Compound & Space group & Theory & Equilibrium volume predicted by a machine-learned interatomic potential [Å^3/atom] & Formation energy ΔE_f with structures relaxed and evaluated by a machine-learned interatomic potential [eV atom⁻¹] & MLIP energy above competing phases (MLIP-relaxed structures) [meV atom⁻¹] \\
\hline
MgAu7Sb & Amm2 & the learned potential PET-MAD, at its own relaxed structure and not DFT's & 19.31 & -0.145 & 44 \\
SnSeO4 & C2/m & the learned potential PET-MAD, at its own relaxed structure and not DFT's & 13.55 & -1.187 & 123 \\